Computed values

According to GGA-PBEsol, Zn6N (space group #162) (on the lattice of Cr6N) has a density of states within about 0.2 eV of the Fermi level of 0.458 states/eV per atom.

At the rVV10 level, C5H10N2NiO8 (space group #2) (at 2 GPa) shows a magnetic moment of 0.08 μB per atom.